DFT results

Q: What does DFT (LDA) give for NiPdPt₂Si₄ [Pm] (at 8 GPa)?
A: The average volume per atom is 13.4 A^3/atom.

Q: What does DFT-PBEsol give for AlAs₆Ga₂In₃ [Cm]?
A: The average volume per atom is 25.4 A^3/atom.

Task: estimate the PET-OMat-S (machine-learned potential) result for lutetium scandate [P3m1].
Answer: average volume per atom 12.0 A^3/atom

Task: estimate the PET-MAD-S 1.6 (machine-learned potential) result for RbPb2I5 [I4/mcm].
Answer: average volume per atom 40.5 A^3/atom